DFT results

single-silanol-terminated (101) surface of α-cristobalite SiO2 with a hydroxyl density of 4.9 nm⁻², etch step (*NH)(*O)2SiF + HF(g) + NH3(g) → (*NH)(*O)SiF2 + *OH + NH3(g) (HF breaking the Si-O back bond, with NH3 as the proton's relay; NH in place of one of the site's O neighbours), 1.63 nm² cell | transition-state theory on HSE06-D3(BJ)//r²SCAN+rVV10 (remark: r2SCAN+rVV10 missed its lab check on barriers; a barrierless path may exist; a proton is already shared or passed in the adsorbed state; the products lie above the transition state; the saddle may be that of another motion) | log10 of the rate constant of crossing the barrier in s⁻¹ (from the adsorbed state, 25 °C): -7.4 | log10 of the rate constant of crossing the barrier in s⁻¹ (from the adsorbed state, 250 °C): 1.6 | log10 of the rate constant of crossing the barrier in s⁻¹ (from the adsorbed state, 600 °C): 6.5
clean InN(000-1)-(2×2) with In adatoms, reaction In(CH3)3(g) → In(CH3)2* + CH3* (dissociative adsorption; In(CH3)2 goes to the N rest atom and CH3 to the In adatom) at an adatom and the nearest rest atom (bare In and bare N), 1.30 nm² cell | RPBE//r²SCAN+rVV10 (remark: not checked against measurements) | adsorption energy before reaction (negative if bound): -0.68 eV | reaction energy (from the separated reactants to the product): -1.97 eV